Computed values

According to AM05, InB3P2Sb2 [P-4m2] has an average DOS within approximately ±0.2 eV of the Fermi level of 0.064 states/eV per atom.
At the SCAN level, Si2Te [Cmcm] (at 8 gigapascals) shows an average DOS within approximately ±0.2 eV of the Fermi level of 0.208 states/eV per atom.
According to LDA, ordered Ta0.5Nb0.5Ni [P4/mmm] has an average DOS within approximately ±0.2 eV of the Fermi level of 0.929 states/eV per atom and a Fermi-surface average of vF of 4.011 10⁵ m/s.
According to vdW-DF-cx, LaTi2PdRh [I4mm] has an average DOS within approximately ±0.2 eV of the Fermi level of 0.837 states/eV per atom.
At the rVV10 level, Ga4N3As [P3m1] shows an average DOS within approximately ±0.2 eV of the Fermi level of 0.111 states/eV per atom.
At the revTPSS level, Ti4RhCu3 [P4mm] shows an average DOS within approximately ±0.2 eV of the Fermi level of 0.653 states/eV per atom.
At the PBEsol+D3(BJ) level, Ba2MgInZn2Ga4 [C222] (-1.5% (001) biaxial strain) (remark: doubtful) shows an average DOS within approximately ±0.2 eV of the Fermi level of 0.424 states/eV per atom.
At the AM05 level, Ir4Ni [R-3m] shows an average DOS within approximately ±0.2 eV of the Fermi level of 1.208 states/eV per atom.
At the r2SCAN+rVV10 level, InAl2P3 [Immm] (in the GaAl2P3 lattice) shows an average DOS within approximately ±0.2 eV of the Fermi level of 0.357 states/eV per atom.
At the r²SCAN level, BaFeO3 [Pm-3m] (-2.25% (001) biaxial strain, out-of-plane dimension fixed) shows an average DOS within approximately ±0.2 eV of the Fermi level of 0.157 states/eV per atom, a spin polarization near the Fermi level of 31.93 %, a maximum atom-resolved spin moment of 3.374 Bohr magnetons, a strain energy per atom of 15.53 meV/atom and a mean in-plane stress σ∥ (positive = tensile) of -9.142 GPa.
At the r²SCAN level, ZnFeSb [P4/nmm] (remark: doubtful: two programs disagree under PBEsol) shows an average DOS within approximately ±0.2 eV of the Fermi level of 0.598 states/eV per atom.
According to r²SCAN, ordered Sn0.3Si0.7 [I-4m2] (at 1.5 gigapascals) has an average DOS within approximately ±0.2 eV of the Fermi level of 0.118 states/eV per atom.